{"formula": "BaBiCoO4", "sg": "P-1", "xc": "r²SCAN+U", "calculated smallest direct band-gap energy Eg,dir [eV]": 2.29, "calculated electronic band gap Eg with SOC included [eV]": 2.27}
{"formula": "LaTe₂O₅Br", "sg": "I4/mmm", "xc": "HSE06", "calculated smallest direct band-gap energy Eg,dir [eV]": 3.50, "calculated electronic band gap Eg with SOC included [eV]": 3.29, "calculated lowest direct bandgap including spin-orbit interaction [eV]": 3.41}
{"formula": "LuKGe₂O₆", "sg": "C2/c", "xc": "r2SCAN", "calculated smallest direct band-gap energy Eg,dir [eV]": 4.08}
{"formula": "RuO2", "sg": "C2/m", "xc": "HSE06", "calculated smallest direct band-gap energy Eg,dir [eV]": 0.90}
{"formula": "ordered Rb₀.₅Li₀.₅ReO₄", "sg": "C2/m", "xc": "HSE06", "calculated smallest direct band-gap energy Eg,dir [eV]": 5.74, "calculated electronic band gap Eg with SOC included [eV]": 5.71, "calculated lowest direct bandgap including spin-orbit interaction [eV]": 5.72}
{"formula": "MnLi₅Cl₈", "sg": "Cmmm", "xc": "HSE06", "calculated smallest direct band-gap energy Eg,dir [eV]": 1.97}
{"formula": "AuPdAgF₆", "sg": "P4₂nm", "xc": "HSE06", "calculated smallest direct band-gap energy Eg,dir [eV]": 1.23, "calculated electronic band gap Eg with SOC included [eV]": 1.05, "calculated lowest direct bandgap including spin-orbit interaction [eV]": 1.07}
{"formula": "C₁₄H₈Mn₂MoN₁₂", "sg": "P-1", "xc": "HSE06", "calculated smallest direct band-gap energy Eg,dir [eV]": 3.42}
{"formula": "C12H13CdNO6S2", "sg": "P21", "xc": "HSE06", "calculated smallest direct band-gap energy Eg,dir [eV]": 4.96, "calculated electronic band gap Eg with SOC included [eV]": 4.96}
{"formula": "ScK₂SbTe₄", "sg": "P2/m", "xc": "HSE06", "calculated smallest direct band-gap energy Eg,dir [eV]": 1.69, "calculated electronic band gap Eg with SOC included [eV]": 1.49, "calculated lowest direct bandgap including spin-orbit interaction [eV]": 1.49}
{"formula": "GeSbS", "sg": "Pnna", "xc": "HSE06", "calculated smallest direct band-gap energy Eg,dir [eV]": 2.11, "calculated electronic band gap Eg with SOC included [eV]": 2.01, "calculated lowest direct bandgap including spin-orbit interaction [eV]": 2.05}
{"formula": "C₁₈H₁₅ClO₄", "sg": "P2₁", "xc": "r²SCAN+rVV10", "calculated smallest direct band-gap energy Eg,dir [eV]": 2.93}
{"formula": "Ca2YSbO6", "sg": "Pc", "xc": "HSE06", "calculated smallest direct band-gap energy Eg,dir [eV]": 5.95, "calculated electronic band gap Eg with SOC included [eV]": 5.76, "calculated lowest direct bandgap including spin-orbit interaction [eV]": 5.95}
{"formula": "UPb₂Na₂S₆", "sg": "C2/m", "xc": "HSE06", "calculated smallest direct band-gap energy Eg,dir [eV]": 1.89, "calculated electronic band gap Eg with SOC included [eV]": 1.64, "calculated lowest direct bandgap including spin-orbit interaction [eV]": 1.64}
{"formula": "K₂TeI₂Cl₄", "sg": "I4/m", "xc": "HSE06", "calculated smallest direct band-gap energy Eg,dir [eV]": 2.85, "calculated electronic band gap Eg with SOC included [eV]": 2.31, "calculated lowest direct bandgap including spin-orbit interaction [eV]": 2.67}
{"formula": "AlLaBaS₄", "sg": "P2₁/m", "xc": "GW (G₀W₀@r²SCAN)", "calculated smallest direct band-gap energy Eg,dir [eV]": 3.44, "VBM quasiparticle weight Z": 0.78, "quasiparticle residue at the bottom of the conduction band": 0.81, "calculated electronic band gap Eg with SOC included [eV]": 3.24, "calculated lowest direct bandgap including spin-orbit interaction [eV]": 3.44}